Calculated properties

We ran RPBE on the isolated Fe adatom on Au(111) at an A step (square microfacet) (remark: the same calculation in r2SCAN+rVV10 missed its lab check on metal adatoms; the adatom is metastable, as it's lower once it enters or rearranges the surface) and found that its adsorption energy at the step's foot, from the free atom (negative if bound) is -3.116 eV.